DFT results

| Formula | Space group | System | Functional | Remark | 300 K thermal resistivity rise due to defects [m K/kW] |
|---|---|---|---|---|---|
| beta-Si$_{3}$N$_{4}$ | P6$_{3}$/m, #176 | Al$_{i}$, direction-averaged, q = +3, n$_{def}$ = 1e20 cm⁻³, carrier-phonon scattering not included | HSE06 (partly with r2SCAN force constants) + T-matrix and Boltzmann transport | the same calculation in r2SCAN missed its lab check on dopants that give free carriers; the defect's scattering is probably a little low; this method makes the pure crystal's conductivity far too high | 3.9 |